DFT results

r2SCAN meta-GGA run on orthorhombic W2Be3Si (space group No. 63), (110) facet finished: specific surface energy = 2.55 J/m^2